According to VASP (PBEsol), GaP containing 4×10¹⁴ Cd atoms/cm³ and strained by +0.32% has a binding energy of 61.6 meV, a rms radius of 1.98 nm and a freeze-out temperature of 92.8 K.
At the r2SCAN+rVV10 level, a (001) slab of YbCsP [P4/nmm, No. 129] shows a surface energy of 0.2 J/m2.
According to r²SCAN, CdBaOSe [P6$_3$mc, No. 186] has a magnetic moment of 0.0 μB/atom.
According to r2SCAN+rVV10, InLuBaTe$_4$ [Pmc2$_1$, No. 26] has a magnetic moment of 0.0 μB/atom.
According to our DFT code (r2SCAN), Ge, doped with 10^20.12 cm⁻³ Ga, grown at 800 °C has a log10 of the holes per cm³ of 20.12 and a supersaturation of -0.584 eV.
At the RPBE level, a (0001) slab of Hf$_4$NaP$_5$ [R-3m, No. 166] shows an adsorption energy of O by RPBE of 0.05 eV.
According to VASP (PBEsol with hybrid band edges), ZnTe incorporating 20% MgTe and 10^17 lithium atoms per cm³, grown at 800 °C with anion share 1 under a hydrogen pressure of 10^−1 bar and subsequently heat-treated at 500 °C has a log10 of the solubility per cm³ of 20.77 and a supersaturation of -0.796 eV.
According to PBEsol, Ga$_2$In$_2$As$_3$Sb subjected to a strain of −1% has an energy above the binaries of 48.9 meV per atom.
According to r2SCAN+rVV10, NiLaSi [Cmce, No. 64] has a formation energy of -0.8 eV/atom.
According to HSE06, Th$_3$GeO$_8$ [I-42m, No. 121] has a calculated band gap of 5.7 eV.
According to r²SCAN, InNiPr [C2/m, No. 12] (NM calculation) has a volume of 22 Å³/atom.
According to r²SCAN, LaIrInSn2 [P4/nmm] has a magnetic moment of 0.0 μB/atom.